Simulation summary

[DFT (r2SCAN)] TiHf₂C₃ [P-3m1], dilute Si impurity: E_sol(Si_C) = 1.84 eV, ΔH_sol(Si on C site) at saturation = 2.46 eV, volume change per Si atom substituting for C = 11.2 Å³
[DFT (r2SCAN)] Y₄C₅ [Pbam], dilute Si impurity: E_sol(Si_C) = 0.07 eV, ΔH_sol(Si on C site) at saturation = 1.65 eV, volume change per Si atom substituting for C = 11.9 Å³